Q: What does rSCAN give for tetragonal Al₄P₃As (space group P4̄m2) (-1% biaxial strain in the (001) plane)?
A: The ΔE vs. the undeformed cell is 1.846 meV atom⁻¹ and the avg. in-plane stress (+ = tension) is -1.394 GPa.

Task: estimate the SevenNet-0+D3(BJ) (machine-learned potential) result for alpha-Zn2V2O7 (space group C2/c) (-1.5% uniaxial strain along [001], other dimensions held).
Answer: ΔE vs. the undeformed cell 1.259 meV atom⁻¹ and axial stress under uniaxial loading (tensile positive) -1.996 GPa

Task: estimate the LDA result for Cs₂AgBiCl₆ double perovskite (-2.4% biaxial strain in the (001) plane).
Answer: ΔE vs. the undeformed cell 9.914 meV atom⁻¹ and avg. in-plane stress (+ = tension) -2.169 GPa

Task: estimate the GGA-PBEsol result for β-HgS (space group F4̄3m) (+3.6% shear strain between [110] and [001]).
Answer: ΔE vs. the undeformed cell 2.484 meV atom⁻¹ and shear stress 0.875 GPa

Q: What does HSE give for hexagonal Ca₂AuCuP₂ (space group P6̄m2) (+1% biaxial strain in the (10-10) plane)?
A: The ΔE vs. the undeformed cell is 1.698 meV atom⁻¹ and the avg. in-plane stress (+ = tension) is 1.321 GPa.

Q: What does PET-OMat-S (machine-learned potential) give for rhombohedral Mg₂Cd₂HgTe₅ (space group R3m) (-3.6% biaxial strain in the (0001) plane, other dimensions held)?
A: The ΔE vs. the undeformed cell is 25.28 meV atom⁻¹ and the avg. in-plane stress (+ = tension) is -3.392 GPa.

Task: estimate the PET-OMAD-S (machine-learned potential) result for orthorhombic ZrGe (space group Cmcm) (+1.5% biaxial strain in the (001) plane).
Answer: ΔE vs. the undeformed cell 5.364 meV atom⁻¹ and avg. in-plane stress (+ = tension) 3.010 GPa

Q: What does MACE-MPA-0 (machine-learned potential) give for orthorhombic CoB (space group Pnma) (-0.8% biaxial strain in the (001) plane)?
A: The ΔE vs. the undeformed cell is 1.496 meV atom⁻¹ and the avg. in-plane stress (+ = tension) is -3.888 GPa.

Task: estimate the PET-MAD-S 1.6+D3(BJ) (machine-learned potential) result for monoclinic InGaAl₄P₂As₄ (space group Cm) (+2% biaxial strain in the (100) plane).
Answer: ΔE vs. the undeformed cell 8.560 meV atom⁻¹ and avg. in-plane stress (+ = tension) 2.963 GPa

Task: estimate the vdW-DF-C09 result for orthorhombic BaLaAgS₃ (space group Cmcm) (+1.5% uniaxial strain along [001]).
Answer: ΔE vs. the undeformed cell 1.379 meV atom⁻¹ and axial stress under uniaxial loading (tensile positive) 1.176 GPa

Task: estimate the GFN1-xTB (tight binding) result for Ge3Si7 (space group R3m) (+1.5% biaxial strain in the (0001) plane).
Answer: ΔE vs. the undeformed cell 5.123 meV atom⁻¹ and avg. in-plane stress (+ = tension) 2.353 GPa

Task: estimate the GGA-PBEsol result for monoclinic Ba₆Se₃TeS₂ (space group C2/m) (-3% biaxial strain in the (001) plane).
Answer: ΔE vs. the undeformed cell 17.08 meV atom⁻¹ and avg. in-plane stress (+ = tension) -2.720 GPa

Task: estimate the rVV10 result for orthorhombic AsOF (space group Pna2₁) (+3% uniaxial strain along [001]) (remark: doubtful: it relaxed to a cell whose proportions differ from the given one's by over 8%).
Answer: ΔE vs. the undeformed cell 0.603 meV atom⁻¹ and axial stress under uniaxial loading (tensile positive) 0.404 GPa

Q: What does LDA+SOC give for Mg3STe2 (space group P-3m1) (+1% biaxial strain in the (10-10) plane)?
A: The ΔE vs. the undeformed cell is 1.585 meV atom⁻¹ and the avg. in-plane stress (+ = tension) is 1.126 GPa.

Q: What does rev-vdW-DF2 give for ZrSSe (space group P3m1) (+1% biaxial strain in the (0001) plane)?
A: The ΔE vs. the undeformed cell is 2.008 meV atom⁻¹ and the avg. in-plane stress (+ = tension) is 1.366 GPa.

Task: estimate the r²SCAN result for orthorhombic AlBN₂ (space group Pmc2₁) (-3.6% biaxial strain in the (100) plane, other dimensions held).
Answer: ΔE vs. the undeformed cell 52.98 meV atom⁻¹ and avg. in-plane stress (+ = tension) -30.81 GPa

Task: estimate the LAK result for rhombohedral CsInBr₂ (space group R3̄m) (+2.25% biaxial strain in the (0001) plane, other dimensions held).
Answer: ΔE vs. the undeformed cell 4.564 meV atom⁻¹ and avg. in-plane stress (+ = tension) 0.761 GPa

Q: What does LDA give for CsRbNaAlH6 (space group F-43m) (-1% biaxial strain in the (001) plane)?
A: The ΔE vs. the undeformed cell is 0.555 meV atom⁻¹ and the avg. in-plane stress (+ = tension) is -0.654 GPa.

Q: What does r2SCAN+SOC give for SnGe5N8 (space group F-43m) (+1.6% biaxial strain in the (001) plane, other dimensions held)?
A: The ΔE vs. the undeformed cell is 8.324 meV atom⁻¹ and the avg. in-plane stress (+ = tension) is 7.646 GPa.

Q: What does vdW-DF3-opt1 give for Ag2ZnSnS4 (space group I-42m) (+0.5% biaxial strain in the (110) plane)?
A: The ΔE vs. the undeformed cell is 0.148 meV atom⁻¹ and the avg. in-plane stress (+ = tension) is 0.502 GPa.

Q: What does GGA-PBEsol give for B1 BaO (+2.4% biaxial strain in the (001) plane, other dimensions held)?
A: The ΔE vs. the undeformed cell is 12.45 meV atom⁻¹ and the avg. in-plane stress (+ = tension) is 3.738 GPa.

Task: estimate the GGA-PBEsol result for trigonal SrRu₂O₆ (space group P3̄1m) (+2.25% shear strain between [1-100] and [0001]).
Answer: ΔE vs. the undeformed cell 0.810 meV atom⁻¹ and shear stress 0.854 GPa

Task: estimate the PET-OMat-S (machine-learned potential) result for trigonal Al₂NP (space group P3m1) (-0.8% biaxial strain in the (11-20) plane).
Answer: ΔE vs. the undeformed cell 1.448 meV atom⁻¹ and avg. in-plane stress (+ = tension) -1.924 GPa

Q: What does MACE-MPA-0 (machine-learned potential) give for orthorhombic Sr₂Bi₂O₇ (space group Imma) (+1% biaxial strain in the (010) plane, other dimensions held)?
A: The ΔE vs. the undeformed cell is 2.047 meV atom⁻¹ and the avg. in-plane stress (+ = tension) is 2.024 GPa.